RbGaP (C2/m), (010) surface, 7.9 Å film by N12-SX → calculated lowest direct bandgap 1.309 eV
intermetallic Mg₂Pd₃Sn (P-3m1, No. 164), (10-10)-oriented surface, 11.7-Å-thick slab by HSE06 → workfunction 3.63 eV